Simulation summary

1. USb2O6 (space group C2/m), sheet, 1 layer: r2SCAN+D3(BJ) computed lowest direct band-gap energy E_dir 2.465 eV
2. intermetallic LaPt4Ga6 (space group P-6m2): DFT-HSE06 average DOS within approximately ±0.4 eV of the Fermi level 0.322 states/eV per atom
3. Ti4C3O (space group Cmmm), neutral C vacancy (V_C) (site 2 of 2), 32-atom cell: DFT-HSE06 average DOS within approximately ±0.4 eV of the Fermi level 0.259 states/eV per atom
4. FePt5 (space group P-62m), (10-10) surface, 12.4 Å film: DFT-PBEsol γ_surf 2.37 J m⁻²
5. Zr6C2O (space group Pnnm), (010) surface, 8.5 Å film: DFT-r2SCAN average distance from each atom to its closest neighbor 2.235 Å, extent of the slab's atomic coordinates along the surface normal 7.194 Å, minimum nearest-neighbour distance 2.157 Å
6. VFeF6 (space group R-3): HSE12 computed ε(lowest unoccupied) − ε(highest occupied) 3.284 eV, largest on-site spin moment 4.331 Bohr magnetons
7. Ba2InO3F(100) (space group P4/nmm), 10.4 Å film: DFT-HSE06 conduction band minimum below the vacuum level 1.96 eV
8. ordered MoS1.5Te0.5 (space group C2/m), nanosheet, 2 layers: HSE12s (remark: doubtful) hole conductivity effective mass (directional harmonic mean) 2.623 mₑ
9. Sc2H2ClBr3 (space group P3m1): TM computed maximum bandgap in the neighbourhood of the Fermi energy 2.878 eV, computed ε(lowest unoccupied) − ε(highest occupied) 2.878 eV
10. magnesium zirconium oxide (Mg2ZrO4) (space group I41/amd), substitutional Au on the Mg site (Au_Mg), 1 in 8: r2SCAN+D3(BJ)-ATM (remark: doubtful: it includes the strain energy of another functional's geometry) ΔE_sub 7.88 eV
11. SiSb4Te7 (space group P-3m1), substitutional In on the Si site (In_Si), 1 in 4: r2SCAN+rVV10 ΔE_sub -1.10 eV
12. intermetallic Mg2NbIn (space group P4/mmm), substitutional Cd on the In site (Cd_In), 1 in 8: DFT (LDA) average DOS within approximately ±0.4 eV of the Fermi level 0.434 states/eV per atom
13. Sr2V2O7 (strontium pyrovanadate), (110) thin film, about 12 Å thick (on the ordered crystal's own axes), with Se for the outermost O: DFT-r2SCAN conduction band minimum below the vacuum level 4.20 eV
14. CaPd2Sn (space group P63/mmc): rev-vdW-DF2 average DOS within approximately ±0.4 eV of the Fermi level 0.507 states/eV per atom
15. Hf2Ni2Si3 (space group P21/m), neutral Ni interstitial, 28-atom cell: vdW-DF2 average DOS within approximately ±0.4 eV of the Fermi level 0.400 states/eV per atom
16. K2HgSnSe4 (space group I-42m), neutral K vacancy, 32-atom cell, from the pure elements: SCAN+rVV10 (remark: doubtful: it includes the strain energy of another functional's geometry) E_form 3.60 eV
17. NbV3Mo2Si4 (space group Amm2): DFT-r2SCAN E_f -0.47 eV/atom
18. Ti6NO (space group P-31c): DFT-PBEsol computed E_g 0.00 eV
19. Fe2CoNi2 (space group R-3m), (10-11) surface, 6.4 Å film: EAM (force field) γ_surf 1.93 J m⁻²
20. tungsten boride (W3B2) (space group P4/mbm), neutral B vacancy (V_B), 30-atom cell, W-rich: MS0 (remark: doubtful: it includes the strain energy of another functional's geometry) E_form 0.44 eV
21. tungsten tin sulfide (WSnS4) (space group Cm), nanosheet, 1 layer: r2SCAN+rVV10 average distance from each atom to its closest neighbor 2.445 Å, vertical height h between the lowest and highest atoms 3.111 Å, lattice constant a 3.353 Å, lattice parameter b 6.247 Å
22. magnesium vanadium oxide (MgVO3) (space group Cmcm), substitutional W on the vanadium site (W_V), 1 in 8: DFT-PBEsol total magnetization of the cell 7 Bohr magnetons, largest on-site spin moment 0.763 Bohr magnetons
23. rhodium zinc germanide (Rh2ZnGe) (space group P4/mmm): r2SCAN-L average DOS within approximately ±0.4 eV of the Fermi level 0.414 states/eV per atom
24. Sn3O4 (space group P21/c), Ru substituting for Sn (3-fold site), 1 in 12: PET-OMat-S (machine-learned potential) (remark: doubtful: it includes the strain energy of another functional's geometry) ΔE_sub 4.27 eV